DFT results

Within rev-vdW-DF2, AuCu3-type YIn3 [Pm-3m] is found to have a lowest q = 0 optical phonon frequency ν_opt (minus sign if imaginary) of 91.91 cm-1. Within r2SCAN, cubic AlRu3 [#225] (remark: doubtful) is found to have an atomic volume of 13.9 Å3/atom.